Computed values

- C in Fd-3m, no. 227, C interstitial, defect charge -1, point symmetry 222, nearly -42m: RPBE at r2SCAN's lattice bond length C-C (the shortest at the defect) 1.298 Å
- 3C-SiC in F-43m, interstitial C, 3C polytype, charge +2, D2d symmetry: HSE06 at r2SCAN's lattice bond length C-C (at the defect) 1.257 Å